| Crystal | Case | Method | Remark | log10(k∞/cm³ molecule⁻¹ s⁻¹) at 100 °C | log10(k∞/cm³ molecule⁻¹ s⁻¹) at 200 °C | log10(k∞/cm³ molecule⁻¹ s⁻¹) at 300 °C | log10(k∞/cm³ molecule⁻¹ s⁻¹) at 400 °C |
|---|---|---|---|---|---|---|---|
| SnCl4 + Si2H6 → Sn(SiH3)Cl3 + SiH3Cl (silylation, gas phase) | - | transition-state theory with Eckart tunneling on ωB97M-V//ωB97X-D3(BJ) | not checked against measurements | -38.1 | -33.0 | -29.7 | -27.3 |
| the gas-phase abstraction Ta(CH3)3Cl2 + SiH3 → Ta(CH3)3Cl + SiH3Cl | - | transition-state theory with Eckart tunneling on r²SCAN-D4//ωB97X-D3(BJ) | not checked against measurements; part of the path wasn't followed, so the barrier may be higher; overstated, as the saddle lies below the reactants; strong spin-orbit coupling is left out | -14.3 | -14.1 | -13.9 | -13.7 |
| the gas-phase reaction Hf(CH3O)(MeCp)2(CH3) + HOSiH2OSiH2OH → Hf(OSiH2OSiH2OH)(CH3O)(MeCp)(CH3) + MeCpH | second reactant: a molecular model of a pair of neighbouring silanols; surface modeled: silica; MeCpH: 1-methylcyclopentadiene | transition-state theory with Eckart tunneling on PW6B95-D3(BJ)//ωB97X-D3(BJ) | not checked against measurements; a proton relay through the neighboring OH wasn't searched, and can be far lower | -22.1 | -21.2 | -20.5 | -20.0 |
| gas-phase reaction HfCp2Cl2 + SiH3OH → Hf(OSiH3)CpCl2 + CpH | second reactant: a molecular model of a lone silanol, in its smallest model; surface modeled: silica | transition-state theory with Eckart tunneling on r²SCAN-D4//ωB97X-D3(BJ) | not checked against measurements; part of the path wasn't followed, so the barrier may be higher | -20.7 | -19.6 | -18.8 | -18.3 |